{"formula": "rhombohedral GaSbTe3", "sg": "R3m", "case": "freestanding sheet, 1 ML", "xc": "DFT-LDA", "remark": "doubtful", "electronic DOS in a window of about ±0.2 eV centered on the Fermi energy [states/eV per atom]": 0.278}
{"formula": "B31 nickel monosilicide", "case": "(001) slab, thickness t = 11.2 Å", "xc": "DFT-LDA", "electronic DOS in a window of about ±0.2 eV centered on the Fermi energy [states/eV per atom]": 0.393}
{"formula": "W2MoSi6", "sg": "Fmmm", "case": "(110) surface, 5.9 Å film", "xc": "GGA-PBEsol", "electronic DOS in a window of about ±0.2 eV centered on the Fermi energy [states/eV per atom]": 0.546}
{"formula": "Pd", "sg": "Fm-3m", "case": "(001) surface, 3.9 Å film", "xc": "BLYP", "electronic DOS in a window of about ±0.2 eV centered on the Fermi energy [states/eV per atom]": 2.046}
{"formula": "orthorhombic B4LuRu", "sg": "Pbam", "case": "(010) slab, thickness t = 17.1 Å", "xc": "r²SCAN", "electronic DOS in a window of about ±0.2 eV centered on the Fermi energy [states/eV per atom]": 0.214}
{"formula": "3C-silver", "case": "(111) slab, thickness t = 7.0 Å", "xc": "PBE+D3", "electronic DOS in a window of about ±0.2 eV centered on the Fermi energy [states/eV per atom]": 0.296}
{"formula": "BaNi2P2", "sg": "I4/mmm", "case": "(100) surface, 7.9 Å film", "xc": "GGA-PBE", "electronic DOS in a window of about ±0.2 eV centered on the Fermi energy [states/eV per atom]": 0.841}
{"formula": "tetragonal PdPt", "sg": "P4/nmm", "case": "(100) slab, thickness t = 5.5 Å", "xc": "DFT-LDA", "electronic DOS in a window of about ±0.2 eV centered on the Fermi energy [states/eV per atom]": 2.000}
{"formula": "β-CoGa", "case": "(110) slab, thickness t = 10.2 Å", "xc": "MS2", "electronic DOS in a window of about ±0.2 eV centered on the Fermi energy [states/eV per atom]": 0.530}
{"formula": "orthorhombic disilicon carbide (Si2C)", "sg": "C222_1", "case": "(010) slab, thickness t = 11.0 Å", "xc": "GGA-PBEsol", "remark": "doubtful: the cells may differ in a second way, such as a distortion that only some of them made, so their differences needn't come from the stated change", "electronic DOS in a window of about ±0.2 eV centered on the Fermi energy [states/eV per atom]": 0.235}
{"formula": "monoclinic IrPtSi2", "sg": "P2_1/m", "case": "(010) slab, thickness t = 7.1 Å", "xc": "WC", "electronic DOS in a window of about ±0.2 eV centered on the Fermi energy [states/eV per atom]": 0.438}
{"formula": "monoclinic MoS2Se2Ta", "sg": "Cm", "xc": "DFT-LDA", "electronic DOS in a window of about ±0.2 eV centered on the Fermi energy [states/eV per atom]": 0.509}